Calculated properties

Compound & Case & Method & Remark & e²qQ/h of ²⁷Al [MHz] & Spin-up minus spin-down electron count in the atom's Voronoi cell [electrons] \\
\hline
alpha-aluminum(III) oxide & Y–vacancy complex (Y_Al–v_Al), charge 0, spin 1/2, about C1 symmetry, nucleus: Al with 6 O at 1.86 to 1.97 Å, part of the defect, 3.64 Å from the atom with the most spin & r2SCAN on HSE06 geometries & a lower, rearranged state exists & 4.83 & 0.000 \\
wurtzite aluminium nitride & Be–S complex (Be_Al–S_N), charge +1, spin 1/2, about Cs symmetry, nucleus: Al with 4 N at 1.89 to 1.90 Å, 2.85 Å from the atom with the most spin & PBEsol on HSE06 geometries & - & 1.47 & -0.002 \\